near-interface oxygen vacancy in the a-Al2O3/ZnO(11-20) stack, distance to interface 2 = 1.3 Å, in a-Al2O3, nearest neighbors 2 × Al, 1 × Zn
functional: HISS
remark: one site in one model; shallow levels aren't counted; a lower structure may be missing
stable charge from the valence band maximum to the conduction band minimum of ZnO: 2 e